DFT results

| crystal | space group | case | method | remark | result |
|---|---|---|---|---|---|
| the reaction CH* + O* → OH* + C* on Co(0001) | - | - | rev-vdW-DF2 | not checked against measurements | reaction energy for separately adsorbed reactants and products 0.59 eV |
| diamond cubic Si | - | substitutional Au dopant adjacent to the C interstitial, charge 0, spin 3/2, about Cs symmetry, nucleus: Si with 4 Si at 2.34 to 2.36 Å, 3.2 Å from the atom with the most spin, mean of 2 alike | DD-PBE0 on HSE06 geometries | a state with opposed spins is lower; the ground state is unsure | spin density integrated over the atom's Voronoi cell 0.036 electrons |
| Ta | Im-3m | pulled along [100] under a steady isostatic pressure of 8 GPa, otherwise free to deform, stress and strain zeroed after pressurization | r2SCAN | - | transverse strain ε_⊥ orthogonal to [010] and the load under an applied tensile strain of 15% -5.0 %; transverse strain ε_⊥ orthogonal to [010] and the load under an applied tensile strain of 16.5% -5.4 %; transverse strain ε_⊥ orthogonal to [010] and the load under an applied tensile strain of 17.5% -5.8 %; transverse strain ε_⊥ orthogonal to [010] and the load under an applied tensile strain of 18.1% -6.0 %; transverse strain ε_⊥ orthogonal to [010] and the load under an applied tensile strain of 18.8% -6.2 %; transverse strain ε_⊥ orthogonal to [010] and the load under an applied tensile strain of 20% -6.7 % |
| organosilicate glass (SiCOH) in porous form (methyl:Si = 2:3, cell formula Si27C18O45H54) | - | reaction Si-CH3 + H2 → Si-H + CH4 of one molecule with one Si-CH3 bond, after reaction at a single typical site (originally: bond length 1.83 Å, attacked Si with 3 O and 1 C neighbors, departing C with 3 H and 1 Si at 110°, 110° and 112° to the bond) | r2SCAN+rVV10 | the glass is a bond-switching model | distance from the molecule-derived attacking H to the attacked Si site 1.46 Å |
| TiO2 (rutile) | - | (001) film at 25% of the full misfit strain on RuO2, space group P42/mnm | r2SCAN+rVV10 | not checked against measurements | fraction of O character at the top of the valence band 0.98; Ti-projected weight of the conduction band edge 0.97 |
| dissociative ionization of gaseous CF3NO into CF3N + O⁺ + 2 e⁻ by electron impact | - | parent molecule: trifluoronitrosomethane | PBE0-D3(BJ)//ωB97X-D3(BJ) | - | 0 K thermochemical threshold energy 18.69 eV |
| wurtzite AlN with In on 8.33% of the cation sites, with the dopants filling adjacent basal planes in turn | - | stress-free, Al44In4N48 cell | LDA | the same calculation in r2SCAN+rVV10 missed its lab check | high-frequency dielectric constant perpendicular to the c axis 4.65; ion-clamped dielectric constant parallel to c 4.89 |
| melt-quenched amorphous InGaZnO4 (quench rate 3 K/ps) | - | Ga atom (bonded to 4 O; 1.85 Å from the defect) at an O vacancy (charge +2; the missing O was bonded to 2 Ga and 1 Zn; nearest metals Ga at 1.9 Å, Zn at 1.9 Å, Ga at 2.0 Å, Zn at 3.2 Å and Zn at 3.3 Å) | r2SCAN | such values missed their lab check; a learned potential made the glass; the sign means little, as η is near 1 | ⁷¹Ga quadrupole coupling C_Q (eQV_zz/h) 14.9 MHz; EFG asymmetry parameter η 0.92 |
| reaction RhCp(CO)2* → Rh(CO)2* + (Cp)* on Rh(111) precovered with 1.3 (Cp) per nm² | - | in-plane cell area 1.57 nm² | rev-vdW-DF2 | this method missed its lab check on clean surfaces' barriers; DFT didn't follow the whole path; the clean surface's value is doubtful | transition-state destabilisation relative to the clean surface, both energies referenced to the gas (positive = less stable) 0.04 eV |
| TiOsSi | Ima2 | r2SCAN structure, axes c < a < b | PBEsol + Boltzmann transport with a constant mean free path | the same calculation in r2SCAN missed its lab check; a component's sign depends on the scattering that is assumed; so anisotropic that a polycrystal's value can lie far from the mean | ordinary Hall coefficient for B ∥ a and ω_cτ ≪ 1 at 295 K (R_H < 0 for electrons) 2.30 ×10⁻¹⁰ m³/C; weak-field ordinary Hall coefficient at 295 K with the magnetic field along the b axis 4.71 ×10⁻¹⁰ m³/C; initial slope dρ_H/dB of the ordinary Hall resistivity at 295 K for B ∥ c (negative if electron-like) -8.84 ×10⁻¹⁰ m³/C; ordinary R_H at 295 K (low-field limit, directional average, negative if electron-like) -0.609 ×10⁻¹⁰ m³/C |
| Ag | Fm-3m | F bound to a monovacancy, F adjacent to 12 Ag | r2SCAN+rVV10 on rescaled r2SCAN geometries | not checked against measurements; it has a very soft mode at the vacancy, so its vibrations are rough | zero-point-corrected vacancy binding energy E_bind of interstitial F (ZPE from r2SCAN, positive when binding is favorable) 1.45 eV |
| atomic F adsorbed on Ru(0001), with a quarter layer of O in hcp hollows (2×2) | - | coverage of 0.99 nm⁻² | rev-vdW-DF2 | - | shortest bond from adsorbate F to surface Ru 1.93 Å |
| the gas-phase dissociative electron attachment e⁻ + RuF3(NH2) → RuF3 + NH2⁻ | - | - | B2GP-PLYP-D3(BJ)//ωB97X-D3(BJ) | not checked against measurements; a ground state's spin is unsure | 0 K thermochemical threshold energy 1.76 eV |
| bimolecular gas-phase abstraction step H + InF3 → InF2 + HF | - | - | transition-state theory with Eckart tunneling on PBE0-D3(BJ)//ωB97X-D3(BJ) | overstated, as the saddle lies below the reactants | base-10 logarithm of the limiting high-pressure rate constant k_∞ in cm³ molecule⁻¹ s⁻¹ at 100 °C -9.7; base-10 logarithm of the limiting high-pressure rate constant k_∞ in cm³ molecule⁻¹ s⁻¹ at 200 °C -9.8; base-10 logarithm of the limiting high-pressure rate constant k_∞ in cm³ molecule⁻¹ s⁻¹ at 300 °C -9.9; base-10 logarithm of the limiting high-pressure rate constant k_∞ in cm³ molecule⁻¹ s⁻¹ at 400 °C -9.9 |
| F/a-Al2O3 at 7.2 F atoms nm⁻² | - | C atom (bonded to 3 H and Ga, and to Al of the surface) of intact adsorbed GaMe3, surface coverage 0.90 nm⁻² | r2SCAN+rVV10 | one small patch, and a learned potential made the glass; the surface is metastable, as it has a lower form; at best metastable, as a reacted form is lower; a bond of the surface opens | shortest C–H bond length 1.09 Å; longest C-H bond distance 1.10 Å; C-Ga bond distance 2.20 Å; d(C–Al_surf) 2.09 Å; vertical position with respect to the top non-H surface atom prior to adsorption 0.6 Å |
| rearranged form of fluorinated rutile TiO2(110), with terminal F and bridging F, after adsorbing 7.0 HF per nm² | - | reaction HF(g) → HF(surface, split or whole), 1.15 nm² cell | RPBE//r2SCAN+rVV10 | not checked against measurements; a rebuilt layer, which a real surface needn't reach; sensitive to the slab's thickness | mean differential reaction energy over the range from zero to this coverage -0.60 eV; mean reaction energy between 5.2 nm⁻² and this coverage -0.54 eV |
| V_O near the a-Al2O3/β-Ga2O3(-201) interface | - | 1.1 Å into the β-Ga2O3 from interface 1 | r2SCAN | one site in one model; a metastable level in HSE06; the same calculation in HSE06 missed its lab check | thermodynamic transition level ε(+2/+1) relative to the β-Ga2O3 VBM 1.73 eV; thermodynamic transition level ε(+1/0) relative to the β-Ga2O3 VBM 1.14 eV |
| one Ar atom on free-standing graphene with a 21.8° tilt boundary of pentagons and heptagons | - | - | HSE06-D3(BJ) on r2SCAN+rVV10 geometries | r2SCAN+rVV10 missed its lab check on the few such cases measured | energy of physisorption (negative if energetically favourable) -0.103 eV |
| formation of SiCl* and an adsorbed iodine atom from SiClI* on silicon-terminated C49-type TiSi2(021) (Miller indices for a < c < b) | - | - | RPBE//rev-vdW-DF2 | the saddle is mainly another motion than the bond's breaking | forward activation barrier from the adsorbed reactant 0.42 eV |
| SbH(SH) + H⁻ channel of DEA to gaseous SbH2(SH) | - | - | PBE0-D3(BJ)//ωB97X-D3(BJ) | not checked against measurements | 0 K thermochemical threshold energy 1.98 eV |
| gas-phase oxidative addition Ru(CH3)Cp(CO) + HI → RuH(CH3)CpI(CO) | - | - | ωB97X-D3(BJ) | - | Hirshfeld charge on Ru in the product 0.34 e |
| hexagonal GaN | - | Mn atom occupying a Ga lattice site, charge +2, spin 1, about C3v symmetry, nucleus: Ga with 4 N at 1.92 to 2.05 Å, 3.21 Å from the atom with the most spin, mean of 9 alike | HSE06 | the isotropic part lacks core polarization | A_iso(⁶⁹Ga) 26.2 MHz; dipolar hyperfine coupling T(⁶⁹Ga) (A∥ = A_iso + 2T) 1.77 MHz |
| the aqueous cleavage of the Si-Si bond of SiH2(SiH3)-SiH3 (a cluster model of silicon) by water (helped by NH3) | - | 3 further explicit waters, etchant at 1 mol/L, associative path | ωB97M-V/SMD//B3LYP-D4 | this method missed its lab check; the change with temperature is unreliable | Gibbs free energy barrier at 80 °C (largest rise from the reactants or any preceding minimum) 95.1 kJ/mol; base-10 logarithm of the per-bond Eyring rate in s⁻¹ at 80 °C and an etchant concentration of 1 mol L⁻¹ -1.2 |
| bare TiN(100) | - | surface Ti atom (bonded to 5 N, and to O of the adsorbate; 0.5 Å above the adsorbate-free surface's top heavy atom) beside the adsorbed product of the step RuO4 → RuO3* + O*, coverage 0.86 per nm² | r2SCAN on r2SCAN+rVV10 geometries | may be in another magnetic state; the product may have lower forms | Bader atomic charge q(Ti) in the electronic ground state 1.98 e; Ti local magnetic moment (spin part, ground state) 0.00 Bohr magnetons |
| the gas-phase reaction SiHMe(OEt)2 → SiH(OEt)2 + Me | - | - | r2SCAN-D4//PBE0-D3(BJ) | - | bond dissociation enthalpy at 298 K 366.7 kJ/mol |
| wurtzite AlN with Mg on 16.7% of the cation sites and Zr on 16.7% of the cation sites | - | (0001) film at +1% biaxial strain, one quasi-random Al32Mg8Zr8N48 cell | r2SCAN | not checked against measurements | v_L along c at constant D 8.54 km/s |
| nitrogen substituting for oxygen in amorphous indium gallium oxide with In:Ga = 2:1 | - | q = -1, nitride configuration, d(N–Ga) = 1.92 Å, d(N–In) = 2.10, 2.15, 2.44 Å | r2SCAN | a learned potential made the glass | harmonic frequency of the defect's highest localized mode with the host clamped 631 cm⁻¹; AIM charge q(N) of that atom -1.54 e |
| Te-substituted α-PbO2-type TiO2 (1 Te_Ti per 16 f.u.) | - | no external stress | PBEsol | the same calculation in r2SCAN+rVV10 missed its lab check; these methods wrongly put other TiO2 phases below rutile; the α-PbO2-type cell's phonons weren't tested | ΔE_tot w.r.t. the rutile-type phase -22.5 meV per formula unit |
| monoclinic ZrO2 | P21/c | Ti on Zr's site, charge +1, spin 1/2, about C1 symmetry, nucleus: Zr with 7 O at 2.04 to 2.26 Å, 2.26 Å from the atom with the most spin | PBEsol on HSE06 geometries | hardly checked against measurements for such a metal; a lower, rearranged state exists; the isotropic part is numerically unsure by about 3 MHz; the isotropic part lacks core polarization | isotropic hyperfine parameter a for zirconium-91 5.77 MHz |
| gas-phase dissociative electron attachment e⁻ + AuMe(PMe3) → Au(PMe3)⁻ (as loosely held pieces) + CH3 | - | - | B2GP-PLYP-D3(BJ)//ωB97X-D3(BJ) | not checked against measurements | 0 K thermochemical threshold energy 2.10 eV |
| gaseous Co(NMe2)2 | - | name: bis(dimethylamido)cobalt | ωB97M-V//ωB97X-D3(BJ) | not checked against measurements | adiabatic electron affinity E_ea 1.16 eV |
| formation of Al(N(CH3)2)2* and F* from Al(N(CH3)2)2F* on the Al3Ti(110) slab terminated by Al atoms | - | - | harmonic transition-state theory on r2SCAN+rVV10//rev-vdW-DF2 | the same calculation in rev-vdW-DF2 missed its lab check on barriers | log10 k_fwd (s⁻¹) at 200 °C 5.9; log10 k_fwd (s⁻¹) at 300 °C 7.2; log10 k_fwd (s⁻¹) at 400 °C 8.1; log10 of the reverse rate constant in s⁻¹ at 300 °C, per site at unit coverages 11.1; reactive sticking coefficient at 300 °C (log10) 0.0 |